First-principles data

Formula  Space group  Case  Functional  Remark  Result
GaSb  F-43m  P on Sb's site at the antiphase boundary on (110), charge 0  HSE06 on r2SCAN geometries (VASP)  not checked against measurements  ΔE$_{seg}$ (site adjacent to the fault plane, nearest position, negative = segregation favored) 0.147 eV; segregation energy at the lowest-energy site near the fault (negative = bound) -0.010 eV
Al_Sc in ScSi(010) (Sc termination, depth 2.6 Å)  -  axes c < a < b  rev-vdW-DF2  this method missed its lab check on pure metals; reference state: run without spin, though it may be magnetic  E$_{seg}$ (vs. equivalent site 4.8 Å deep, negative when this site is preferred) 0.04 eV